DFT results

Within DFT (r2SCAN), Y2Ba2SbAs (Cmcm) is found to have a mean nearest-neighbour (NN) distance of antimony for a coordination number of 4 of 3.227 Å.
Al3Ga2Sb4P (Cm) was studied in hybrid DFT (HSE06), where its mean nearest-neighbour (NN) distance of antimony for a coordination number of 4 equals 2.652 Å and its mean nearest-neighbour (NN) distance of phosphorus for a coordination number of 4 equals 2.436 Å.